First-principles data

Formula	Space group	System	Theory	Remark	Result
In6GaAlP8	R3m, no. 160	-	DFT (PBEsol)	-	lowest zone-centre optic mode frequency (negative when imaginary) 28.87 cm^-1
AgPdAl2	Fm-3m, no. 225	-	SevenNet-l3i5 (machine-learned potential)	-	lowest zone-centre optic mode frequency (negative when imaginary) 69.30 cm^-1
CsLaTe2	R3m, no. 160	-	MACE-MPA-0+D3(BJ) (machine-learned potential)	-	lowest zone-centre optic mode frequency (negative when imaginary) 47.33 cm^-1
Nb8Ni3Ru	C2/m, no. 12	-2% biaxial strain in the (001) plane	DFT (PBEsol)	-	lowest zone-centre optic mode frequency (negative when imaginary) 84.08 cm^-1
Zn3STe2	Imm2, no. 44	-	PET-OMAD-S (machine-learned potential)	-	lowest zone-centre optic mode frequency (negative when imaginary) 51.12 cm^-1
Mg2NiPd	Fm-3m, no. 225	on the lattice of Mg2NiCu	DFT (r2SCAN)	doubtful: the cells may be in different spin or electronic states, so their differences needn't come from the stated change	lowest zone-centre optic mode frequency (negative when imaginary) 142.7 cm^-1
Na2InAlSe4	I-4	on the lattice of Ag2InAlSe4	hybrid DFT (HSE06)	-	lowest zone-centre optic mode frequency (negative when imaginary) 31.32 cm^-1
NaIH6	R-3m, no. 166	-	DFT (r2SCAN)	-	lowest zone-centre optic mode frequency (negative when imaginary) -80.97 cm^-1; average ε∞ 4.718; long-wavelength refractive index n∞ averaged over polarisation directions 2.172
ScInN2	R-3m, no. 166	-	DFT (PBEsol)	-	lowest zone-centre optic mode frequency (negative when imaginary) 133.2 cm^-1; average ε∞ 9.088; mean κ_lat (T = 300 K) 12.56 W/mK; lattice contribution to the thermal conductivity normal to the c axis at room temperature 13.10 W/mK; c-axis lattice thermal conductivity at room temperature 11.49 W/mK; mean κ_lat of the monoisotopic crystal at room temperature 12.57 W/mK
TiPtCu2	P4/mmm	-	BLYP	-	lowest zone-centre optic mode frequency (negative when imaginary) 73.23 cm^-1
O1-NiO2	-	+0.8% uniaxial strain along [1-100]	HSE06+D3	-	lowest zone-centre optic mode frequency (negative when imaginary) 571.5 cm^-1
Au3AsSe4	P-43m	-	PET-MAD-S 1.6 (machine-learned potential)	-	lowest zone-centre optic mode frequency (negative when imaginary) -41.77 cm^-1